DFT results

Compound; Case; Functional; Remark; Result
CH₃CH* → CH₂CH* + H* on Rh(111); -; RPBE//rev-vdW-DF2; not checked against measurements; reaction energy (each species adsorbed separately) 0.12 eV
pristine Mo(110); ordered monolayer of the phosphonic acid C18H39O3P (R-PO(OH)2 → RPO3* + H2, R = octadecyl), 3.58 molecules per nm², 1 per cell; rev-vdW-DF2; this kind of calculation missed its lab check; monolayer thickness (from the uncoated surface's top atom to the molecules', not counting H) 17.6 Å
bare (100) face of TiN; "reaction Mo(PhEt)2 → C16H19Mo* + H* (by C-H scission, on the surface's metal atoms; Mo(PhEt)2 = bis(ethylbenzene)molybdenum) at a full inhibitor layer of bis(dimethylamino)dimethylsilane (bound by SiMe2(NMe2)2 → SiC4H12N* + C2H6N*; 1.1 per nm²), less one molecule per cell,, 1.78 nm² cell"; optB88-vdW//r2SCAN+rVV10; "not checked against measurements; from a constrained structure, not a true saddle"; activation barrier (from the adsorbed state) 1.00 eV
amorphous hydrogenated silicon carbide (a-SiC:H) containing 42 at.% hydrogen (Si₄₀C₄₄H₆₀ model); reaction Si-H + H2O → Si-OH + H2 of one molecule with one Si-H bond, at one 1.48 Å bond picked as typical, with the attacked Si bonded to H at 1.48, C at 1.92, C at 1.93 and C at 2.03 Å, and the leaving H to 1 Si; r2SCAN+rVV10; "not checked against measurements; the glass is a bond-switching model"; energy of the molecule beside the bond before it reacts (relative to the free gas and the empty glass) -0.22 eV
octafluorocyclobutane adsorbed on β-Si3N4(0001) with 6.0 NH2 and 6.0 NH per nm²; coverage 0.67 per nm², intact; HSE06-D3//r2SCAN+rVV10; not checked against measurements; adsorption energy (negative if bound) -0.19 eV
regular O atom (as a self-trapping site) near the interface of amorphous HfO2 on amorphous In3GaZn2O8; 5.3 Å into the amorphous HfO2 from interface 2, at a site bonded to 2 Hf; HSE; "one site in one model; the carrier is trapped on other atoms nearby; this method missed its lab check"; isotropic O-17 hyperfine coupling of the atom with the most spin (charge state +1) -45.6 MHz
AlHCl adsorbate on γ-phase TiAl(110) with Al termination; -; rev-vdW-DF2; some starts fell apart, so it may be short-lived; "net Bader charge on the adsorbate -0.79 e; work function change on adsorption (one adsorbate per 1.37 nm²) 0.41 eV; highest harmonic wavenumber of the adsorbate 1320 cm-1"
hydroxylated monoclinic HfO2(-111), with 2.3 terminal OH and 2.3 bridging OH per nm²; O atom (bonded to O and 2 Hf of the surface) of adsorbed atomic O, coverage 0.76 per nm²; r2SCAN ΔSCF on r2SCAN+rVV10 geometries; not checked against measurements; initial-state part of the O 1s shift (relative to O bonded to 2 H in gaseous H2O) 1.59 eV